1. Bi2 O7 Te2 in C2/m: r2SCAN V/N 16.8 Å^3/atom
2. La4 N5 Ta1 in I4: r2SCAN mass density 7.97 g/cm^3, energy relative to competing phases 29 meV per atom, cohesive energy (E_coh) 6.25 eV atom⁻¹, density of states at the Fermi energy 0.32 per eV per atom
3. Sn1 Te4 Tl2 Zn1 in I-42m: HSE06 net magnetization 0.00 μB/atom
4. Hf3BN2 in Immm, (010) surface: the study of adsorption in HSE06 (starting from r2SCAN's structures) H adsorption energy (HSE06) -0.54 eV, N adsorption energy (HSE06) -1.09 eV, E_ads(H) − E_ads(N) (HSE06) 0.56 eV
5. Al7 Bi1 O48 Ta16 in Fmmm, no spin: r2SCAN V/N 11.0 Å^3/atom
6. TlHoTe2 in R-3m: HSE06 (remark: 4f levels left out) computed min. direct gap 1.97 eV, computed Eg (with SOC) 0.83 eV
7. B2 Nb3 Ru5 in P4/mbm: r2SCAN mass density 10.08 g/cm^3, energy relative to competing phases -52 meV per atom, cohesive energy (E_coh) 6.83 eV atom⁻¹, density of states at the Fermi energy 0.20 per eV per atom
8. Ca7 Ir16 O48 V1 in P1, (010) surface plane: r2SCAN (remark: may be polar) surface energy γ 0.88 J/m2